Simulation summary

amorphous SiO₂ surface at a coverage of 4.1 OH per nm², C atom (in C12H28HfO4; bonded to 3 H and C; one of 8 alike) of reacted Hf(OiPr)4 (split into C9H21HfO3 (on O) and C3H7O (on Si)), coverage 0.34 per nm² / r²SCAN ΔSCF on r²SCAN+rVV10 geometries (remark: its lab check passed, but had no case like this; one small patch, and a learned potential made the glass; the surface is metastable, as it has a lower form; other products may be lower) / binding energy Eb of the carbon 1s level with respect to the vacuum level of the surface without adsorbates (calibrated to one measured line): 290.05 eV
clean Ru(0001) surface, C atom (in CH3; bonded to 3 H, and to 3 Ru of the surface; one of 3 alike) of the adsorbed product of the step AlMe2* → AlMe* + Me* (earlier: AlMe3 monomer dissociates at its bond to Me), coverage 0.99 per nm² / r²SCAN ΔSCF on r²SCAN+rVV10 geometries (remark: its lab check passed, but had no case like this; one Me had left the Al atom beforehand, which the equation doesn't show; the product may have lower forms) / C 1s core-level binding energy (CLBE, Fermi-level reference, aligned to one measured peak): 284.22 eV
amorphous HfO₂ surface at a coverage of 6.7 F atoms per nm², C atom (bonded to H, 2 C and Ru, and to Hf of the surface) of intact adsorbed Ru(EtCp)2, coverage 0.84 per nm² / PBEsol ΔSCF on r²SCAN+rVV10 geometries (remark: its lab check passed, but had no case like this; one small patch, and a learned potential made the glass; the surface is metastable, as it has a lower form) / binding energy Eb of the carbon 1s level with respect to the vacuum level of the surface without adsorbates (calibrated to one measured line): 290.20 eV
O(2×1)/W(110) with threefold-hollow adsorption at θ_O = 0.5, C atom (in C2H5S; bonded to 2 H, C and S) of reacted EtSH (split into C2H5S (on W) and H (on W)), coverage 0.88 per nm² / PBEsol ΔSCF on r²SCAN+rVV10 geometries (remark: its lab check passed, but had no case like this; other products may be lower) / C 1s core-level binding energy (CLBE, Fermi-level reference, aligned to one measured peak): 284.75 eV